First-principles data

ordered InP₀.₇₅As₀.₂₅ in Amm2 / optB88-vdW / volume 27.7 Å³/atom
double perovskite Na₂LiAlH₆, uniaxial [110] strain of -2% / PBEsol (remark: doubtful) / mean electron effective mass 0.43 m_e